CoNi3Pt4 in I4/mmm; EAM (force field); frequency of the lowest Γ-point optical mode (negative values denote imaginary frequencies) 78.53 1/cm
CH3SiNO in Pnma, external pressure of 6 GPa; MACE-MPA-0+D3(BJ) (machine-learned potential); frequency of the lowest Γ-point optical mode (negative values denote imaginary frequencies) 75.85 1/cm
Ga3AsTe3 in R3m; PET-OMAD-S (machine-learned potential); frequency of the lowest Γ-point optical mode (negative values denote imaginary frequencies) -35.91 1/cm
Hf2N4VZr in Pmmm; PBEsol; frequency of the lowest Γ-point optical mode (negative values denote imaginary frequencies) 119.6 1/cm
Cu2InBi in Pmm2; HSE06; frequency of the lowest Γ-point optical mode (negative values denote imaginary frequencies) -35.18 1/cm
MgSeSnTe in P3m1; rVV10; frequency of the lowest Γ-point optical mode (negative values denote imaginary frequencies) 18.31 1/cm
Cu4O9P2 in Pnma; MACE-MPA-0 (machine-learned potential); frequency of the lowest Γ-point optical mode (negative values denote imaginary frequencies) -42.83 1/cm
AlGaInP3 in P3m1, keeping the InGaAlAs3 lattice; PBEsol; frequency of the lowest Γ-point optical mode (negative values denote imaginary frequencies) 63.54 1/cm
Ag5NiPt4 in Pmmm; LDA; frequency of the lowest Γ-point optical mode (negative values denote imaginary frequencies) 18.13 1/cm
Ta3V5 in P4/mmm; PET-OMAD-S (machine-learned potential); frequency of the lowest Γ-point optical mode (negative values denote imaginary frequencies) 24.80 1/cm
Hf2Ir2Co2InSn in P-4m2; PET-OMat-S (machine-learned potential); frequency of the lowest Γ-point optical mode (negative values denote imaginary frequencies) 85.18 1/cm
InAs (indium arsenide) in P63mc, keeping the InSb lattice; r2SCAN; frequency of the lowest Γ-point optical mode (negative values denote imaginary frequencies) 50.49 1/cm